Computed values

hexagonal MgNaAs (P6̄m2, hexagonal)
functional: PET-MAD-S 1.6 (machine-learned potential)
formation energy: -0.59 eV/atom

monoclinic PbSnGeTe₃ (Cc, monoclinic)
functional: GGA-PBEsol
formation energy: -0.23 eV/atom

Sr2SnSiGe (Pm)
functional: HSE
formation energy: -0.50 eV/atom

LuSc5N6 (P-3m1)
functional: r²SCAN
formation energy: -2.17 eV/atom